DFT results

Calculations on Hg2Pb3S4Te (No. 44) with HSE06 hybrid DFT yield a density of 6.324 g/cm³, a mean distance to the nearest neighbour of 2.720 Å, a lattice constant a of 4.405 Å, a lattice constant b of 4.668 Å, a lattice constant c of 32.66 Å and a mean distance from the Pb site to its 4 nearest neighbours of 2.894 Å.
With PET-MAD-S 1.6 (machine-learned potential), we obtain for Al3BNP3 (No. 8) an energy of formation of -0.50 eV/atom.
Calculations on TaV2Ge2 (P4/mbm) with LAK yield a volume of 15.3 Å³/atom.
Calculations on Ni5Cu (P-6m2) with DFT (PBEsol) yield a volume of 10.5 Å³/atom.